DFT results

## reaction MoO(acac)2* → Mo(acac)2* + O* on Mo(110), acac: acetylacetonate
harmonic transition-state theory on r2SCAN+rVV10//rev-vdW-DF2 results
remark: the same calculation in rev-vdW-DF2 missed its lab check on barriers
log10 of the forward rate constant in s⁻¹ at 200 °C: 5.1
log10 of the forward rate constant in s⁻¹ at 300 °C: 6.5
log10 of the forward rate constant in s⁻¹ at 400 °C: 7.5
log10 of the site-normalized backward rate constant in s⁻¹ at unit coverages, 300 °C: -3.2

## dissociation of adsorbed CH₃CHCHC into adsorbed CH₂CHCHC and H on Ru(0001)
harmonic transition-state theory on RPBE//rev-vdW-DF2 results
log10 of the forward rate constant in s⁻¹ at 200 °C: 8.3
log10 of the forward rate constant in s⁻¹ at 300 °C: 9.0
log10 of the forward rate constant in s⁻¹ at 400 °C: 9.5
log10 of the site-normalized backward rate constant in s⁻¹ at unit coverages, 300 °C: 6.3

## HCl* → Cl* + H* on N-precovered Rh(111) (6.0 N/nm²), slab area 1.01 × 10⁻¹⁴ cm² per cell
harmonic transition-state theory on r2SCAN+rVV10//rev-vdW-DF2 results
remark: the same calculation in rev-vdW-DF2 missed its lab check on clean surfaces' barriers; the layer has a lower arrangement that the search missed; the layer rearranges into a lower form than its reference; the slab's lower magnetic state isn't used
log10 of the forward rate constant in s⁻¹ at 200 °C: 13.0
log10 of the forward rate constant in s⁻¹ at 300 °C: 13.0
log10 of the forward rate constant in s⁻¹ at 400 °C: 13.0

## loss of one O atom from adsorbed HCO to the surface, forming CH* and O*, on Si-terminated MoSi₂(112) in the tetragonal phase
harmonic transition-state theory on rev-vdW-DF2 results
remark: this method missed its lab check on barriers
log10 of the forward rate constant in s⁻¹ at 200 °C: 4.4
log10 of the forward rate constant in s⁻¹ at 300 °C: 5.9
log10 of the forward rate constant in s⁻¹ at 400 °C: 7.0

## dissociation of adsorbed CHNH₂ into adsorbed CNH₂ and H on Ir(111)
harmonic transition-state theory on RPBE//rev-vdW-DF2 results
log10 of the forward rate constant in s⁻¹ at 200 °C: 7.0
log10 of the forward rate constant in s⁻¹ at 300 °C: 8.3
log10 of the forward rate constant in s⁻¹ at 400 °C: 9.2
log10 of the site-normalized backward rate constant in s⁻¹ at unit coverages, 300 °C: 2.5